DFT results

When RuAsP (space group Pmn21) is calculated with DFT (LDA), the mean electron mass is 0.70 m_e.

We ran mBJ on ordered In1.5Al0.5O3 (space group R3) and found that its calculated band gap is 3.66 eV.

We ran DFT-PBE on ordered Sn0.5Ge0.5O2 (space group Cmmm) and found that its lattice constant a is 6.527 Å, its lattice constant b is 6.645 Å and its lattice constant c is 3.087 Å.

When Fe3InC (space group Pm-3m) is calculated with LAK, the net moment is 1.33 μB/atom.